Computed values

NaAg3Li2Sb2 [P3m1]; HSE06; volume: 21.2 Å³/atom
Ca2Au2PAs [P3m1], at 4 GPa; optB86b-vdW; volume: 20.1 Å³/atom
rock-salt PbSe [Fm-3m], +6.75% shear strain between [110] and [001]; rVV10; energy relative to the unstrained cell: 7.107 meV/atom; shear stress: 1.062 GPa
ScZnAlO₄ [R3m, rhombohedral]; rigid-ion Morse (force field); bulk modulus: 201 GPa
Cd₂Be₂S₃Se [Pmm2, orthorhombic]; PET-OMat-S (machine-learned potential); shear modulus (Hill average): 30.29 GPa; Young's modulus (Hill average): 78.82 GPa; Poisson's ratio (Hill average): 0.301; longitudinal speed of sound in a polycrystal: 5.009 km/s; transverse speed of sound in a polycrystal: 2.671 km/s; elastic Debye temperature: 324.9 K
InAlPSb [P222₁, orthorhombic]; HSE06; mean electron mass: 0.13 m_e
NbBSe [R-3m], -0.75% uniaxial strain along [1-100]; rev-vdW-DF2; density of states within about 0.2 eV of the Fermi level: 0.239 states/eV per atom
TeAsI [P3m1]; PET-MAD-S 1.6+D3(BJ) (machine-learned potential); lowest optical phonon at the zone centre (negative if imaginary): 68.37 cm⁻¹; mean lattice thermal conductivity at 300 K: 4.180 W/(m K); lattice thermal conductivity across the c axis at 300 K: 5.721 W/(m K); lattice thermal conductivity along the c axis at 300 K: 1.100 W/(m K); mean lattice thermal conductivity at 300 K with a single isotope of each element: 4.203 W/(m K)
CsNaZnO₂ [C2/c, monoclinic]; optB88-vdW; hole mass (harmonic mean over directions): 1.628 m_e
CuAuCdSiTe₄ [I-4, tetragonal]; r2SCAN; lattice constant a: 6.243 Å; lattice constant c: 12.05 Å; density: 6.444 g/cm³; mean distance to the nearest neighbour: 2.618 Å
MgHg₅Se₄Te₂ [P3m1, trigonal], +2% biaxial strain parallel to (0001); r2SCAN; volume: 31.8 Å³/atom
ZnGa₂Se₃Te [P1, triclinic]; PET-OMAD-S (machine-learned potential); energy of formation: -0.54 eV/atom
Ta7Pt [I4/mmm]; MACE-MPA-0 (machine-learned potential); volume: 17.8 Å³/atom
NiAs-type CrS, keeping the NbS lattice; r2SCAN (remark: doubtful); lowest optical phonon at the zone centre (negative if imaginary): 114.7 cm⁻¹
MgYLa2O [P4/mmm]; r2SCAN; volume: 25.6 Å³/atom
MgLu₂IrO₆ [R-3, rhombohedral]; SevenNet-l3i5 (machine-learned potential); volume: 12.1 Å³/atom
NaIrTe₂ [P6₃/mmc, hexagonal]; PBEsol (remark: doubtful: two programs disagree under PBEsol); energy of formation: -0.41 eV/atom
Co2ZnGe [Cmmm]; PBEsol (remark: doubtful: it relaxed to a cell whose proportions differ from the given one's by over 8%); density of states within about 0.4 eV of the Fermi level: 0.614 states/eV per atom; highest zone-centre vibration of the computed cell: 282.6 cm⁻¹
Ag₂Zn₃ [P-3m1, trigonal]; PBEsol (remark: without LO-TO splitting); top optical phonon: 206 cm-1
MgZr3N [Pmmm], -1.2% biaxial strain in the (100) plane; r2SCAN; lowest optical phonon at the zone centre (negative if imaginary): 139.3 cm⁻¹
Ti₃RuRh₂ [P4/mmm, tetragonal]; WC; calculated band gap: 0.00 eV
Ga₂Al₃N₅ [Imm2, orthorhombic]; r2SCAN; hole mass (harmonic mean over directions): 0.801 m_e; shear modulus (Hill average): 123.7 GPa; Young's modulus (Hill average): 309.2 GPa; Poisson's ratio (Hill average): 0.250; Vickers hardness (empirical estimate): 18.68 GPa
RbCaSbI₆ [P312, trigonal]; PBEsol; bulk modulus: 8 GPa
half-Heusler VCoGe; r2SCAN; hole mass (harmonic mean over directions): 1.389 m_e; shear modulus (Hill average): 100.1 GPa; Young's modulus (Hill average): 256.4 GPa; elastic constant C11: 321.3 GPa; elastic constant C12: 132.3 GPa